DFT results

r2SCAN gives Lu15O64V16Y (space group #119) a volume of 12.8 Å³ per atom.
the study of a defect (r2SCAN, against HSE06's band edges, with one trapped carrier's self-interaction removed) gives Ca-site Hf in orthorhombic inverse perovskite Ca3GeO (space group #62) a defect's formation energy in mid-gap, under the growth that favours it of 1.70 eV and a defect's formation energy in mid-gap on its cheapest site, under the growth that favours it of 1.70 eV.
r2SCAN gives Cr2MgSe4 (space group #227) a net moment of 0.86 μB per atom.
r2SCAN gives CoPt3Si8(110) (space group #221) (non-spin-polarized) a surface energy of 1.24 J/m².
r2SCAN predicts that CaMoO4 (space group P4/nbm) has a shear modulus of 40 GPa and a Young's modulus of 104 GPa. When CaMoO4 (I41/a) is measured, the Young's modulus is 103 GPa. When CaMoO4 (tetragonal, I41/a) is measured, the shear modulus is 40 GPa (single crystal, 298 K, Hill average of single-crystal constants, adiabatic, ultrasonic pulse).
r2SCAN gives Pt3Sc2Si2 (space group #55) a density of 10.82 g/cm³, an energy above competing phases of -35 meV/atom, a cohesive energy of 6.19 eV/atom and a states at Fermi level of 0.17 per eV per atom.
HSE06 predicts that Y2O2Te (space group I4/mmm) has a calculated least direct gap of 3.04 eV, a calculated band gap with spin-orbit coupling of 1.62 eV, a density of 5.87 g/cm³ and an energy above competing phases of -102 meV/atom.
r2SCAN predicts that B2CaIr2 (space group #70) has a net moment of 0.00 μB per atom.
r2SCAN gives La3AlGe (space group Fmmm) a density of 5.99 g/cm³, an energy above competing phases of 44 meV/atom, a cohesive energy of 4.46 eV/atom and a states at Fermi level of 0.55 per eV per atom.
r2SCAN+rVV10 predicts that HgIn4Se3 (space group #1) (non-spin-polarized) has a density of 6.59 g/cm³, a cohesive energy of 2.83 eV/atom and a states at Fermi level of 0.106 per eV per atom.
r2SCAN gives NSnZr3 (space group #221) (remark: the magnetic order is undecided) a largest atomic moment of 0.23 μB, a magnetisation of 0.24 T, a size of the spin polarisation at Fermi level of 53 % and a lead of parallel spins over the best other order of 6 meV per magnetic atom.
r2SCAN predicts that AlHf3N (space group #63) has a density of 11.52 g/cm³, a cohesive energy of 6.55 eV/atom and a states at Fermi level of 0.461 per eV per atom. As measured, AlHf3N (phase not stated) has a density of 11.2 g/cm³ (ceramic).